{"formula": "V_O + F near the interface of m-HfO₂(001) on amorphous SiO₂", "case": "within non-crystalline SiO₂, 0.6 Å from interface no. 1", "xc": "HSE06", "remark": "one site in one model; not checked against measurements", "binding energy (positive if bound) relative to interstitial F 4.7 Å into the amorphous SiO2 (Fermi level at the VBM of monoclinic HfO2) [eV]": 2.52, "binding energy (positive if bound) relative to interstitial F 4.7 Å into the amorphous SiO2 (Fermi level at mid-gap of monoclinic HfO2) [eV]": 2.52}